Computed values

P occupying Ti sites at the (113) twin plane in C54 TiSi2, coverage of 2.79 solute atoms per nm², with c the longest axis and a the shortest / r2SCAN / nearest-neighbour P–Si spacing (minimum): 2.47 Å / nearest-neighbour P–Ti spacing (minimum): 2.53 Å / Q_Bader of solute P: -0.96 e / expansion normal to the boundary relative to the clean boundary: -0.06 Å